Computed values

We ran r2SCAN+D3(BJ)-ATM on a neutral Zn-on-Si antisite in Cu2ZnSiSe3Te (space group Cm) (32-atom cell, from the pure elements) and found that its formation energy is -0.1 eV. We ran r2SCAN meta-GGA on Pt(Ru)⁰ in RuPt (space group No. 166) (Pt-rich case, periodic cell with 32 atoms) and found that its formation energy is -0.1 eV. We ran GAM on Sr₂PdNi₃Sn₄ (space group No. 115) and found that its density of states within about 0.4 eV of the Fermi level is 0.612 states/eV per atom. When V(Br)⁰ (next to 3 Cd) in CdMnBr₄ (space group No. 166) (24-site supercell) is calculated with HSE06 hybrid DFT (remark: doubtful: the moment doesn't fit the electron count, so bands are partly filled on this k-mesh), the calculated widest gap near the Fermi level is 1.780 eV, the calculated gap between filled and empty levels is 0.000 eV, the net spin moment of the cell is 20.5 μB and the largest spin moment on one atom is 4.576 μB. We ran r2SCAN meta-GGA on the (110) surface of RhNi4 (space group I4/m) (4.0 Å film) and found that its magnetic moment is 0.9 μB per atom. We ran HSE06 hybrid DFT on a nanosheet of HfCrS₂Te₂ (space group No. 10) (number of layers: 2) and found that its magnetic moment is 0.4 μB per atom. We ran r2SCAN meta-GGA on Oᵢ⁰ in BaTi₂Nb₂O₆ (space group No. 123) (33-site supercell) and found that its calculated gap between filled and empty levels is 0.000 eV. When V(Se)⁰ in ordered Hg₀.₅Zn₀.₅Se (space group No. 115) (32 atoms per supercell, pure elements as reference) is calculated with HSE06 hybrid DFT, the formation energy is 2.0 eV. We ran HSE06+D3(BJ) on a nanosheet of ordered Cd₀.₅Hg₀.₅Te (space group No. 14) (number of layers: 3) and found that its electron effective mass is 0.15 electron masses. We ran vdW-DF-cx on a (100)-oriented Ti₃Zr₂C₂N₃ surface (space group No. 12) (17.9 Å thick) and found that its density of states within about 0.2 eV of the Fermi level is 0.367 states/eV per atom. We ran HSE06 hybrid DFT on the (001) surface of TlPO3 (space group P21/c) (12.1 Å film) and found that its ionization energy is 7.4 eV. We ran DFT-LDA on Ir substituting for Mn in tau-MnAl (space group P4/mmm) (1 in 16) (remark: doubtful: it includes the strain energy of another functional's geometry) and found that its substitution energy is -1.3 eV.